| Compound | Space group | System | Functional | Remark | Result | experimental value |
|---|---|---|---|---|---|---|
| BeCd2Te3 | Cmc2_1 | - | HSE06 | - | cell parameter a 13.21 Å; b-axis length 7.640 Å; c-axis lattice parameter 7.192 Å; crystallographic density D_x 5.641 g/cc; mean nearest-neighbor separation 2.574 Å; average distance between Be and its 4 nearest neighbours 2.457 Å | - |
| CdZnSe2 | C2 | neutral Zn interstitial, 36-atom cell, from the pure elements | PET-OMat-S (machine-learned potential) | - | defect formation enthalpy ΔH_f 1.82 eV | - |
| Al5Sb3Te3 | Pm | I substituting for Te (2-fold site), 1 in 9 | PBEsol | - | energy of substitution 0.24 eV | - |
| Sr3Mg2In9 | C2/m | - | rev-vdW-DF2 | - | electronic DOS in a window of about ±0.4 eV centered on the Fermi energy 0.396 states/eV per atom | - |
| RuFeRhGa | F-43m | (110) surface, d_slab = 8.4 Å | PBEsol+DMFT | - | computed energy band gap 0.00 eV | - |
| FeCoNi | - | thin (001)-oriented layer, around 11 Å in thickness, indices relative to the ordered structure's axes | PBEsol | - | cell parameter a 3.989 Å; b-axis length 4.291 Å; mean nearest-neighbor separation 2.394 Å; thickness between the outermost atoms 9.707 Å | - |
| MgCu2SiSe4 | I-42m | (100) surface, 11.3 Å film | PBEsol | - | E_vac − E_CBM 4.64 eV | - |
| ZrPt5As | P4/mmm | Sn_As, 1/4 substitution | rVV10 | - | electronic DOS in a window of about ±0.4 eV centered on the Fermi energy 0.414 states/eV per atom | - |
| Zr5TiO8 | Cmmm | - | r2SCAN | - | average volume per atom 12.0 A^3/atom | - |
| MoVS2Se2 | P-6m2 | Al_Mo, 1/4 substitution | r2SCAN+D3(BJ) | - | electronic DOS in a window of about ±0.4 eV centered on the Fermi energy 0.471 states/eV per atom; spin polarization near E_F -5.80 %; net spin magnetic moment per cell 4.205 Bohr magnetons; largest local spin magnetic moment μ_spin 1.124 Bohr magnetons | - |
| Au2AgZn | R-3m | (11-20) surface, d_slab = 5.8 Å | PBEsol | - | work function Φ 4.58 eV | - |
| TaV2Ru | F-43m | - | PET-OMat-S (machine-learned potential) | - | formation energy -0.24 eV per atom | - |
| Mg2Rh | I4/mmm | (110) surface, d_slab = 11.2 Å | HSE06 | doubtful: it includes the strain energy of another functional's geometry | γ_surf 1.43 J/m^2 | - |
| ordered Sr0.75Ca0.25Al2 | P3m1 | V_Sr^{0} (next to 12 Al and 4 Sr), supercell size: 36 atoms | r2SCAN | - | electronic DOS in a window of about ±0.4 eV centered on the Fermi energy 0.461 states/eV per atom | - |
| Ti3TaRu2 | P4/mmm | (110) surface, d_slab = 4.3 Å | PBEsol | - | electronic DOS in a window of about ±0.2 eV centered on the Fermi energy 1.077 states/eV per atom | - |
| half-Heusler ZrRuSb | - | - | HISS | - | electronic DOS in a window of about ±0.4 eV centered on the Fermi energy 0.920 states/eV per atom | - |
| Ti2AlC MAX phase | P63/mmc | Ir substituting for Al, 25% Ir | vdW-DF3-opt1 | - | electronic DOS in a window of about ±0.4 eV centered on the Fermi energy 0.482 states/eV per atom | - |
| CaPtAl2 | R3m | - | PBEsol | without LO-TO splitting | ω_max(Γ) 356 cm⁻¹ | - |
| SrRh6SiAs3 | P-6m2 | V_As^{0}, 33 atoms per supercell, pure elements as reference | SevenNet-l3i5 (machine-learned potential) | - | defect formation enthalpy ΔH_f 1.90 eV | - |
| YTiNbIr2 | I-4m2 | (100) surface, d_slab = 6.5 Å | HSE06 | - | work function Φ 4.13 eV | - |
| LaHfCo10 | Pmmm | - | SOGGA | - | electronic DOS in a window of about ±0.4 eV centered on the Fermi energy 1.409 states/eV per atom; spin polarization near E_F -68.26 %; largest local spin magnetic moment μ_spin 1.489 Bohr magnetons | - |
| Hf3Zn2In | P4/mmm | (101) surface, 11.7 Å film | r2SCAN+rVV10 | - | electronic DOS in a window of about ±0.2 eV centered on the Fermi energy 0.998 states/eV per atom | - |
| MgCdZn3Te5 | R3m | - | AM05 | - | hole eff. mass (directional harmonic avg.) 0.279 mₑ | - |
| YScIrNi | F-43m | (110) surface, 9.2 Å film | HSE06 | - | electronic DOS in a window of about ±0.2 eV centered on the Fermi energy 0.435 states/eV per atom | - |
| Ta3B4 | Immm | S substituting for B (3-fold site), 1 in 20 | PBEsol | - | energy of substitution 4.98 eV | - |
| ordered Mg0.5Zn0.5O | Pmc2_1 | F_O (next to 3 Mg and 1 Zn), 1/16 substitution | HSE06 | - | computed largest energy gap near the Fermi level 2.741 eV; computed occupied-unoccupied gap 0.000 eV | Mg0.5Zn0.5O (alloy): band gap = 4.5 eV (film, metastable solid solution) |
| Sr2CaLaIr | P4/mmm | V_Sr^{0}, supercell size: 30 atoms | r2SCAN+SOC | - | electronic DOS in a window of about ±0.4 eV centered on the Fermi energy 0.857 states/eV per atom | - |
| EuCdSn | P63mc | (10-10) surface, 4.2 Å film | PBEsol | - | γ_surf 1.00 J/m^2 | - |
| Hf2SnS6 | P-31m | - | r2SCAN+rVV10 | - | hole eff. mass (directional harmonic avg.) 0.886 mₑ | - |
| SrMn2F6 | C2/m | (010) surface, 8.1 Å film | HSEsol | not the ground state | net spin moment 1.11 μB per atom | - |
| Fe2Pt3 | Fdd2 | (100) surface, d_slab = 9.2 Å | HSEsol | - | work function Φ 5.25 eV | - |
| TiNiGe2 | P4/nmm | - | HSE03 | - | computed energy band gap 0.00 eV | - |